DFT results

Task: estimate the PBEsol+U result for CsCuSe (#63) (+2.4% strain applied along the [100] axis).
Answer: computed smallest direct gap 1.945 eV

Q: What does HSE06 hybrid DFT give for sodium zinc arsenate (#82)?
A: The computed smallest direct gap is 5.275 eV.

Q: What does optB88-vdW give for ordered Zn0.2Cd0.8S0.2Se0.8 (#44) (shear strain of +3% between the [100] and [010] directions)?
A: The computed smallest direct gap is 0.538 eV.

Task: estimate the DSH result for ordered Rb0.5Na0.5Mg0.25Zn0.75As (#42) (at 1.5 gigapascals).
Answer: computed smallest direct gap 1.343 eV

Q: What does B1WC give for HfSnO4 (#141)?
A: The computed smallest direct gap is 4.045 eV.

Task: estimate the B3PW91 result for Ba2SrPbSe4 (#10) ((001) in-plane biaxial strain of +1.5%).
Answer: computed smallest direct gap 3.329 eV

Q: What does DFT (PBEsol) give for RbKSe5 (#8)?
A: The computed smallest direct gap is 0.848 eV.

Q: What does WC give for zinc-blende ZnTe?
A: The computed smallest direct gap is 1.242 eV.
In the lab, it shows a band gap of 2.3 eV (300 K).